Computed values

According to r²SCAN on HSE06 geometries, Ge on Al's site next to Li on Al's site in wurtzite AlN (P63mc) (charge 0, spin 1/2, about Cs symmetry, nucleus: N with 4 Al at 1.89 to 1.90 Å, 2.88 Å from the atom with the most spin) has a ¹⁴N nuclear quadrupole coupling constant of 0.20 MHz and an atomic spin population (Voronoi partitioning) of 0.047 electrons.